Calculated properties

Compound	Space group	Case	Functional	O* adsorption energy ΔE_ads (hybrid DFT, HSE06+D4) [eV]
Sc2GaTe	#63	(010) surface plane	the study of adsorption in HSE06+D4 (starting from r2SCAN's structures)	0.24